With r2SCAN meta-GGA, we obtain for an O atom (bonded to 2 In and 1 Zn; 3.99 Å from the defect) at interstitial H (charge +1; as a hydroxyl; nearest metals In at 2.6 Å, In at 2.6 Å, Zn at 2.8 Å, Ga at 3.0 Å and Ga at 3.0 Å) in low-density a-InGaZnO4 model with ρ = 5.53 g·cm⁻³ (remark: not checked against measurements; a learned potential made the glass; without the cell's charged background, about 0.2 eV higher per unit of positive charge; with the core hole its sign may differ) an initial-state O 1s binding-energy shift (relative to its element's mean in the defect-free film) of -0.13 eV and an initial-state O 1s binding-energy shift (relative to the same atom without the defect) of 0.28 eV.